Computed values

HSE06 on r2SCAN geometries gives a Zn atom (neighbours O at 1.88, 1.92, 1.98 and 2.18 Å; nearest metal In at 3.00 Å; 1.92 Å from the defect) at an O vacancy (charge +1; the missing O was bonded to 1 In and 3 Zn; nearest metals Zn at 1.9 Å, Zn at 2.0 Å, In at 2.2 Å, Zn at 2.4 Å and Ga at 3.4 Å) in amorphous InGaZnO4 (remark: not checked against measurements; a learned potential made the glass; it may ionize in a larger cell; the isotropic part lacks core polarization; this form is never the stable one in HSE06) an isotropic ⁶⁷Zn hyperfine coupling of 34.6 MHz, a principal ⁶⁷Zn hyperfine value (smallest in size) of 32.8 MHz, a principal ⁶⁷Zn hyperfine value (middle in size) of 33.0 MHz and a principal ⁶⁷Zn hyperfine value (largest in size) of 37.9 MHz.
HSE06 on r2SCAN geometries predicts that a Zn atom (neighbours O at 1.93, 1.94, 1.95 and 2.05 Å; nearest metal Zn at 2.86 Å; 5.04 Å from the defect) at an O vacancy (charge +1; the missing O was bonded to 2 Ga and 1 Zn; nearest metals Ga at 1.8 Å, Zn at 2.1 Å, Ga at 2.6 Å, Zn at 3.2 Å and Ga at 3.5 Å) in a-GaZnO (Ga:Zn = 1:1) (remark: not checked against measurements; a learned potential made the glass; the isotropic part lacks core polarization; this form is never the stable one in HSE06) has an isotropic ⁶⁷Zn hyperfine coupling of 12.8 MHz, a principal ⁶⁷Zn hyperfine value (smallest in size) of 11.6 MHz, a principal ⁶⁷Zn hyperfine value (middle in size) of 12.2 MHz and a principal ⁶⁷Zn hyperfine value (largest in size) of 14.7 MHz.
HSE06 on r2SCAN geometries gives a Zn atom (neighbours O at 1.98, 2.03, 2.06 and 2.08 Å; H at 1.80 Å; nearest metal Zn at 2.86 Å; 1.8 Å from the defect) at interstitial H (charge 0; as H on metal; nearest metals Zn at 1.7 Å, Zn at 1.8 Å, Zn at 3.0 Å, Zn at 3.2 Å and Zn at 3.3 Å) in a-GaZnO (Ga:Zn = 1:5) (remark: a learned potential made the glass; the isotropic part lacks core polarization; this form is never the stable one in HSE06) an isotropic ⁶⁷Zn hyperfine coupling of -42.9 MHz, a principal ⁶⁷Zn hyperfine value (smallest in size) of -29.2 MHz, a principal ⁶⁷Zn hyperfine value (middle in size) of -46.2 MHz and a principal ⁶⁷Zn hyperfine value (largest in size) of -53.2 MHz.
HSE06 on r2SCAN geometries gives a Zn atom (neighbours O at 1.96, 1.96, 2.06 and 2.07 Å; nearest metal Zn at 2.88 Å; 4.1 Å from the defect) at an O vacancy (charge +1; the missing O was bonded to 1 Ga and 3 Zn; nearest metals Ga at 1.9 Å, Zn at 2.2 Å, Zn at 2.3 Å, Zn at 2.5 Å and Zn at 3.5 Å) in amorphous Ga-Zn oxide (Ga:Zn = 1:2) (remark: not checked against measurements; a learned potential made the glass; it may ionize in a larger cell; the isotropic part lacks core polarization; this form is never the stable one in HSE06) an isotropic ⁶⁷Zn hyperfine coupling of 13.2 MHz, a principal ⁶⁷Zn hyperfine value (smallest in size) of 12.7 MHz, a principal ⁶⁷Zn hyperfine value (middle in size) of 13.0 MHz and a principal ⁶⁷Zn hyperfine value (largest in size) of 13.9 MHz.
r2SCAN meta-GGA gives a Zn atom (neighbours O at 1.93, 1.96, 1.97 and 2.02 Å; nearest metal Zn at 2.97 Å; 2.41 Å from the defect) at interstitial H (charge 0; as H on metal; nearest metals Zn at 1.7 Å, Zn at 1.7 Å, Zn at 2.4 Å, Zn at 2.5 Å and Zn at 2.9 Å) in a-InZnO (In:Zn = 1:5) (remark: a learned potential made the glass; the structure isn't a minimum in HSE06; the isotropic part lacks core polarization; this form is never the stable one in HSE06) an isotropic ⁶⁷Zn hyperfine coupling of -9.1 MHz, a principal ⁶⁷Zn hyperfine value (smallest in size) of -8.2 MHz, a principal ⁶⁷Zn hyperfine value (middle in size) of -8.4 MHz and a principal ⁶⁷Zn hyperfine value (largest in size) of -10.6 MHz.
LAK on r2SCAN geometries predicts that a Zn atom (neighbours O at 1.94, 1.95 and 1.99 Å; nearest metal Ga at 2.94 Å; 1.75 Å from the defect) with the most spin in its sphere at an O vacancy (charge +1; the missing O was bonded to 1 In and 2 Zn; nearest metals Zn at 1.7 Å, Zn at 2.2 Å, In at 2.2 Å, Zn at 2.8 Å and In at 3.2 Å) in amorphous In-Ga-Zn-O (In:Ga:Zn = 1:1:2) (remark: not checked against measurements; a learned potential made the glass; it may ionize in a larger cell; the isotropic part lacks core polarization; this form is never the stable one in HSE06) has an isotropic ⁶⁷Zn hyperfine coupling of 299 MHz, a principal ⁶⁷Zn hyperfine value (smallest in size) of 289 MHz, a principal ⁶⁷Zn hyperfine value (middle in size) of 292 MHz and a principal ⁶⁷Zn hyperfine value (largest in size) of 317 MHz.
r2SCAN meta-GGA predicts that a Zn atom (neighbours O at 1.93, 2.01, 2.03, 2.11 and 2.38 Å; H at 1.89 Å; nearest metal Zn at 2.76 Å; 1.89 Å from the defect) at interstitial H (charge 0; as H on metal; nearest metals Zn at 1.8 Å, Zn at 1.9 Å, Zn at 2.4 Å, In at 2.6 Å and In at 2.9 Å) in a-InZnO (In:Zn = 2:1) (remark: a learned potential made the glass; the structure isn't a minimum in HSE06; the isotropic part lacks core polarization; this form is never the stable one in HSE06) has an isotropic ⁶⁷Zn hyperfine coupling of -32.5 MHz, a principal ⁶⁷Zn hyperfine value (smallest in size) of -22.0 MHz, a principal ⁶⁷Zn hyperfine value (middle in size) of -31.4 MHz and a principal ⁶⁷Zn hyperfine value (largest in size) of -44.0 MHz.
LAK on r2SCAN geometries gives a Zn atom (neighbours O at 1.94, 1.98, 2.09, 2.18 and 2.27 Å; nearest metal Ga at 2.94 Å; 7.83 Å from the defect) at an O vacancy holding one H (charge 0; as H on metal; the missing O was bonded to 1 Ga and 3 Zn; nearest metals Ga at 1.8 Å, Zn at 1.9 Å, Zn at 2.2 Å, Zn at 2.7 Å and Zn at 3.3 Å) in amorphous In-Ga-Zn oxide (In:Ga:Zn = 1:3:6) (remark: not checked against measurements; a learned potential made the glass; the isotropic part lacks core polarization; this form is never the stable one in HSE06) an isotropic ⁶⁷Zn hyperfine coupling of 7.6 MHz, a principal ⁶⁷Zn hyperfine value (smallest in size) of 7.2 MHz, a principal ⁶⁷Zn hyperfine value (middle in size) of 7.3 MHz and a principal ⁶⁷Zn hyperfine value (largest in size) of 8.2 MHz.
HSE06 on r2SCAN geometries gives a Zn atom (neighbours O at 1.93, 2.03, 2.05 and 2.10 Å; H at 1.76 Å; nearest metal In at 3.02 Å; 1.76 Å from the defect) at interstitial H (charge 0; as H on metal; nearest metals Zn at 1.8 Å, Zn at 1.8 Å, In at 3.0 Å, In at 3.1 Å and Zn at 3.2 Å) in a-InZnO (In:Zn = 1:2) (remark: a learned potential made the glass; the structure isn't a minimum in HSE06; the isotropic part lacks core polarization; this form is never the stable one in HSE06) an isotropic ⁶⁷Zn hyperfine coupling of -42.1 MHz, a principal ⁶⁷Zn hyperfine value (smallest in size) of -27.4 MHz, a principal ⁶⁷Zn hyperfine value (middle in size) of -42.0 MHz and a principal ⁶⁷Zn hyperfine value (largest in size) of -56.9 MHz.
LAK on r2SCAN geometries predicts that a Zn atom (neighbours O at 1.92, 1.97, 2.00 and 2.02 Å; nearest metal Zn at 3.08 Å; 4.44 Å from the defect) at an O vacancy (charge +1; the missing O was bonded to 2 Ga and 1 Zn; nearest metals Ga at 1.9 Å, Zn at 2.3 Å, Ga at 2.4 Å, Ga at 2.9 Å and Ga at 3.3 Å) in a-GaZnO (Ga:Zn = 2:1) (remark: not checked against measurements; a learned potential made the glass; the isotropic part lacks core polarization; this form is never the stable one in HSE06) has an isotropic ⁶⁷Zn hyperfine coupling of 20.4 MHz, a principal ⁶⁷Zn hyperfine value (smallest in size) of 19.3 MHz, a principal ⁶⁷Zn hyperfine value (middle in size) of 19.6 MHz and a principal ⁶⁷Zn hyperfine value (largest in size) of 22.3 MHz.